DFT results

- Ta₆AgPd₃ in Amm2: HSEsol+SOC calculated band-gap energy 0.00 eV
- Zn₄SSe₃ in Cm: B1WC calculated band-gap energy 2.38 eV
- Sc2GaC in R3m: HSE06 calculated band-gap energy 0.00 eV
- LaPdSi in I4₁md: HSEsol calculated band-gap energy 0.00 eV